Calculated properties

At the r2SCAN+rVV10 level, Bi2Ba6SbAs (space group P2_1/c) shows a formation energy of -1.20 eV atom⁻¹.
According to r2SCAN, Os2LaB2 (space group Fddd) has a position of the reflectivity dip of 430 nm and a reflectance at the dip of 41 %.